Calculated properties

We ran r²SCAN on the 13 O atoms (those within 4 Å of the defect) at an O vacancy (charge 0; the missing O was bonded to 1 Ga and 3 Zn; nearest metals Zn at 1.7 Å, Ga at 1.8 Å, Zn at 2.2 Å, Zn at 3.3 Å and Zn at 3.5 Å) in reduced-density amorphous InGaZnO$_4$ (ρ = 5.53 g cm⁻³) (remark: not checked against measurements; a learned potential made the glass) and found that its mean O 1s binding energy shift in the initial-state approximation, relative to the same atoms without the defect is -0.14 eV.